DFT results

Task: estimate the DFT (r2SCAN) result for Sc3MgIr4 (R-3m).
Answer: spectral position of the reflectivity minimum 400 nm and reflectivity at the bottom of the spectral dip 32 %

Task: estimate the DFT (r2SCAN) result for Cd2IrNa3O6 (C2/m).
Answer: largest sphere-integrated spin magnetic moment 0.86 Bohr magnetons